r2SCAN meta-GGA predicts that an indium-on-aluminum substitution (In_{Al}) (site 1 of 3) in rhombohedral intermetallic Pt2NiAl3 [R3m, No. 160] (1 in 12) has a mean density of states in a window of roughly ±0.4 eV centred on EF of 0.490 states/eV per atom.

r2SCAN meta-GGA gives orthorhombic intermetallic Nb2MoW5 [Immm, No. 71] a D_calc of 15.29 g/cc, a mean nearest-neighbour distance of 2.753 angstrom, a cell parameter a of 3.194 angstrom, a lattice constant b of 4.519 angstrom, a c-axis length of 18.08 angstrom and a mean Mo–neighbor distance (8 nearest neighbors) of 2.768 angstrom.

DFT (PBEsol) gives a germanium-on-nitrogen substitution (Ge_{N}) in orthorhombic Na5MoNO4 [Cmcm, No. 63] (1 in 4) a ΔE_sub of 3.1 eV.

EAM (force field) gives tetragonal intermetallic Ti2Pt [I4/mmm, No. 139] a second-order elastic constant C44 of 83.30 GPa, a ν_VRH of 0.408, a polycrystalline longitudinal sound velocity of 4.429 km/s, a transverse wave speed cT in a polycrystalline solid of 1.749 km/s and a Debye temperature ΘD from the average sound velocity of 229.7 K.

HSE06 hybrid DFT predicts that the cubic intermetallic LaYAgZn (110) surface [F-43m, No. 216] (7.7 Å film) (remark: doubtful: it includes the strain energy of another functional's geometry) has a surface energy of 0.9 J m⁻².

DFT (PBEsol) predicts that an antimony-on-germanium substitution (Sb_{Ge}) in tetragonal BeHgGeSe4 [I-4, No. 82] (1 in 5) has a calculated width of the largest electronic gap close to EF of 0.573 eV and a calculated HOMO-LUMO energy gap ΔEHL of 0.000 eV.

PET-MAD-S 1.6 (machine-learned potential) predicts that the hexagonal osmium boride Os2B3 (10-10) surface [P6_3/mmc, No. 194] (5.1 Å film) has a surface energy of 2.9 J m⁻².

vdW-DF-cx gives rhombohedral barium titanium fluoride BaTiF6 [R-3m, No. 166] (remark: doubtful: it includes the strain energy of another functional's geometry) a ΔHf of -3.9 eV per atom.

HSE06 hybrid DFT predicts that the hexagonal indium bismuth oxide InBiO2 (10-10) surface [P6_3/mmc, No. 194] (14.5 Å film) (remark: doubtful: it includes the strain energy of another functional's geometry) has a surface energy of 0.6 J m⁻².

HISS gives the orthorhombic potassium palladium sulfide K2PdS2 (100) surface [Pbam, No. 55] (10.2 Å film) a valence band maximum below the vacuum level of 4.7 eV.

MACE-MPA-0 (machine-learned potential) gives the hexagonal manganese telluride Mn2Te3 (10-11) surface [P6_3/mcm, No. 193] (6.1 Å film) a surface energy of 0.3 J m⁻².

PET-OMat-S (machine-learned potential) predicts that a silver-on-nickel substitution (Ag_{Ni}) (5-fold site) in orthorhombic strontium manganese nickel germanide Sr2MnNi3Ge4 [C222, No. 21] (1 in 9) has a ΔE_sub of 0.6 eV.

DFT (PBEsol) gives the monoclinic Tl2RuCl2Br4 (110) surface [C2/m, No. 12] (11.3 Å film) a surface energy of 0.1 J m⁻².

r2SCAN meta-GGA gives orthorhombic YLuCl3F3 [Fmm2, No. 42] (remark: doubtful) a hole effective mass mh* harmonically averaged over directions of 1.476 m₀.

HSE06 hybrid DFT predicts that the monoclinic Ni2Ge3O8 (110) surface [C2/m, No. 12] (9.8 Å film) has a surface energy of 1.3 J m⁻².

r2SCAN meta-GGA gives tetragonal palladium gold antimonide Pd5Au2Sb [I4/mmm, No. 139] a cell volume per atom of 16 Å³ per atom.